DFT results

We ran HSE06 on r²SCAN geometries on a Ga atom (neighbours O at 1.90, 1.90, 1.91 and 1.96 Å; H at 1.90 Å; nearest metal Ga at 3.10 Å; 1.9 Å from the defect) at an O vacancy holding one H (charge +1; as H on metal; the missing O was bonded to 1 In and 2 Ga; nearest metals Ga at 1.9 Å, Ga at 2.1 Å, In at 2.3 Å, Zn at 2.8 Å and Zn at 3.1 Å) in a-InGaZnO₄ (remark: such values missed their lab check; a learned potential made the glass; includes a lasting rearrangement of the glass) and found that its ⁷¹Ga quadrupolar coupling constant C_Q is 12.3 MHz and its EFG asymmetry parameter η is 0.64.